- alpha-Al$_{2}$O$_{3}$ (R-3c), Sn replacing Al (SnAl): HSE06 hybrid DFT charge-state transition level (-/+) referenced to the VBM 5.82 eV, charge-state transition level (-/+) under the CBM 2.28 eV
- C14 Laves phase Ru$_{2}$Sm(10-10) slab, top layer Sm$_{2}$Ru, then 2 Ru: r2SCAN meta-GGA workfunction 2.89 eV